Calculated properties

atomic O on the stepped Ru(10-15) surface (oxygen in the energetically favored site, area density 1.0 nm⁻²) was studied in BEEF-vdW on rescaled rev-vdW-DF2 geometries (remark: the same calculation in rev-vdW-DF2 missed its lab check on pure metals), where its O adsorption energy E_ads referenced to gas-phase H2O minus H2 (negative values are exothermic) equals -0.68 eV.

one H2S molecule on free-standing monolayer h-BN with a six-atom hole (one ring) whose 6 rim atoms each carry one H was studied in rev-vdW-DF2 on r2SCAN+rVV10 geometries (remark: r2SCAN+rVV10 missed its lab check on the few such cases measured), where its physisorption binding energy Eb (negative for a bound state) equals -0.200 eV.

AlMe2Cl adsorbed on α-cristobalite SiO2(101) with 4.9 OCH3 per nm² (intact molecule, surface coverage 0.61 nm^-2) was studied in RPBE-D3//r2SCAN+rVV10 (remark: not checked against measurements; distant slab atoms move, so it may depend on the cell's size; at best metastable, as a reacted form is lower in r2SCAN+rVV10), where its adsorption energy referenced to ½ [Me2AlCl]2 equals -0.36 eV.

Within r2SCAN+rVV10, AlMe3 adsorbed on W(110), with half a layer of O in threefold hollows (2×1) (intact molecule, surface coverage 0.88 nm^-2) (remark: not checked against measurements; at best metastable, as a reacted form is lower in r2SCAN+rVV10) is found to have an adsorption energy referenced to half a gas-phase Al2Me6 dimer of -0.79 eV.

Within RPBE on rescaled rev-vdW-DF2 geometries, atomic C on the Ir(100) surface (1.7 C atoms/nm², most stable site) (remark: the same calculation in rev-vdW-DF2 missed its lab check on pure metals; the real surface reconstructs, unlike this one) is found to have a C adsorption energy relative to gas-phase CH4 − 2 H2 (negative = exothermic) of 1.24 eV.

Within rev-vdW-DF2, Cl adsorbed on Cu(110) (chlorine in the energetically favored site, area density 1.8 nm⁻²) (remark: this method missed its lab check on pure metals) is found to have an adsorption energy (Cl taken from gaseous HCl minus ½ H2, negative if exothermic) of -1.33 eV.

AlMe3 adsorbed on fluorinated hexagonal La2O3(0001), with 15.0 F per nm² (coverage 0.83 per nm², intact) was studied in HSE06-D3//r2SCAN+rVV10 (remark: not checked against measurements; one of several forms of this termination; the surface is metastable, as it has a lower form), where its adsorption energy referenced to half a gas-phase Al2Me6 dimer equals -0.99 eV.

AlCl3 adsorbed on AlN(10-10), with one F on each top Al and one H on each top N (coverage 1.08 per nm², intact) was studied in rev-vdW-DF2//r2SCAN+rVV10 (remark: not checked against measurements), where its adsorption energy with respect to 1/2 Al2Cl6(g) equals -0.52 eV.

AlMe2Cl adsorbed on bare diamond(100), with symmetric dimers (2×1) (coverage 0.99 per nm², intact) was studied in rev-vdW-DF2//r2SCAN+rVV10 (remark: the same calculation in r2SCAN+rVV10 missed its lab check; partly dissociated, with a bond stretched by over 18%; at best metastable, as a reacted form is lower in r2SCAN+rVV10), where its adsorption energy referenced to ½ [Me2AlCl]2 equals -0.47 eV.

AlCl3 on the bare RuO2(110) surface (intact molecule, surface coverage 0.85 nm^-2) was studied in r2SCAN+rVV10 (remark: this method missed its lab check; the slab's magnetism is unchecked; the slab's magnetism is probably much exaggerated), where its adsorption energy with respect to 1/2 Al2Cl6(g) equals -2.48 eV.

AlCl3 on the bare GaN(10-10) surface (intact molecule, surface coverage 1.01 nm^-2) was studied in rev-vdW-DF2//r2SCAN+rVV10 (remark: not checked against measurements; at best metastable, as a reacted form is lower in r2SCAN+rVV10), where its adsorption energy with respect to 1/2 Al2Cl6(g) equals -2.49 eV.

AlMe2Cl adsorbed on fluorinated monoclinic HfO2(001), with 7.6 bridging F per nm² (coverage 0.95 per nm², intact) was studied in HSE06-D3//r2SCAN+rVV10 (remark: not checked against measurements; one of several forms of this termination; the surface is metastable, as it has a lower form), where its adsorption energy referenced to ½ [Me2AlCl]2 equals -1.53 eV.

Within RPBE-D3//r2SCAN+rVV10, AlCl3 on fluorinated α-Al2O3(0001), terminal F density 5.1 nm⁻², bridging F density 5.1 nm⁻² (intact molecule, surface coverage 0.73 nm^-2) (remark: not checked against measurements) is found to have an adsorption energy with respect to 1/2 Al2Cl6(g) of -0.64 eV.

one Xe atom on free-standing monolayer h-BN with a six-atom hole (one ring) whose 6 rim atoms each carry one H was studied in RPBE-D3(0) on r2SCAN+rVV10 geometries (remark: r2SCAN+rVV10 missed its lab check on the few such cases measured), where its physisorption binding energy Eb (negative for a bound state) equals -0.152 eV.

The reaction GaCH3(g) → GaCH3* (adsorption of a growth species) on α phase of the clean GaAs(001)-c(4×4) surface (periodic surface cell, 1.28 nm²) was studied in HSE06-D3(BJ)//r2SCAN+rVV10 (remark: not checked against measurements; a bond of the slab itself opens), where its energy change on adsorption ΔE equals -2.43 eV.

atomic H on the Pd(111) surface (1.7 H atoms/nm², most stable site) was studied in RPBE on rescaled rev-vdW-DF2 geometries (remark: the same calculation in rev-vdW-DF2 missed its lab check on pure metals), where its H binding energy on the surface relative to half a gas-phase H2 molecule (negative if exothermic) equals -0.43 eV.